## a-HfO2/a-In2O3 interface with a nearby oxygen vacancy, 6.5 Å into the amorphous In2O3 from interface 1, at a site bonded to 4 In
r²SCAN results
remark: one site in one model; one charge is only metastable; the glass itself may hold the carrier; a charge may be bound only by the small cell; a lower structure may be missing; the same calculation in HSE06 missed its lab check
transition level above valence band of amorphous In2O3 (+2/+1): 1.67 eV